DFT results

formula & symmetry & case & theory & remark & result \\
\hline
NbSiC$_2$ & P3m1, trigonal & uniaxial ε_[1-100] = +1.5%, ε$_⊥$ = 0 & MACE-MPA-0 (machine-learned potential) & - & elastic strain energy 2.446 meV atom⁻¹; stress along the uniaxial loading direction (positive for tension) 4.086 GPa \\
A-type lutetium oxide & P-3m1, trigonal & under biaxial strain of +1.5% in the (0001) plane, other dimensions fixed & LAK & - & elastic strain energy 6.453 meV atom⁻¹; average in-plane stress (tensile positive) 6.089 GPa \\
magnesium zinc oxide MgZn$_7$O$_8$ & C2/m, monoclinic & biaxially strained by +1% in the (001) plane & rigid-ion Morse (force field) & - & elastic strain energy 2.027 meV atom⁻¹; average in-plane stress (tensile positive) 3.470 GPa \\
Rb2MoO4 & C2/m & +0.75% uniaxial strain along [100] & PBEsol0 & doubtful: it includes the strain energy of another functional's geometry & elastic strain energy 0.199 meV atom⁻¹ \\